Computed values

ordered FeGe₀.₅Si₀.₅ (110) surface (space group P4/mmm), 5.9 Å thick film by DFT (PBEsol) → density of states within about 0.2 eV of the Fermi level 1.006 states/eV per atom, spin polarisation near the Fermi level -39.21 %, largest spin moment on one atom 0.925 μB
PdZn3 (space group I4/mmm), (100) surface, 5.5 Å film by DFT (PBEsol) → density of states within about 0.2 eV of the Fermi level 0.374 states/eV per atom
Sc₅Al₃ intermetallic (space group P4/mmm), (110) surface plane, 6.6 Å thick film by HSE06 hybrid DFT → work function 3.5 eV
SrPt₃Al₂ intermetallic (space group P6/mmm), In_Al, 1 of 12 replaced by r2SCAN meta-GGA → lattice constant a 5.715 Å, lattice constant c 3.923 Å, mean distance from the doped site to its 6 nearest neighbours 2.679 Å, change in volume per atom 1.370 %
Hf₂Co₁₂P₇ (hafnium cobalt phosphide) (space group P-6), neutral V_Co (site 1 of 4), 42-atom host supercell, chemical potentials taken from the elemental phases by MACE-MPA-0 (machine-learned potential) → defect formation energy 1.2 eV
NaIrS2 (space group P-3m1), (10-10) surface, 12.6 Å film by HSEsol → ionization potential 5.2 eV
Al5P2As2Sb (space group Cm), (010) surface, 4.0 Å film by HSE06 hybrid DFT → mean distance to the nearest neighbour 2.360 Å, distance between the film's outermost nuclei 3.245 Å, shortest distance between two atoms 2.285 Å
VSe₅ (vanadium selenide) (space group Cmcm), 2D form, 1-layer by HSE06+D3(BJ) → net moment 0.2 μB per atom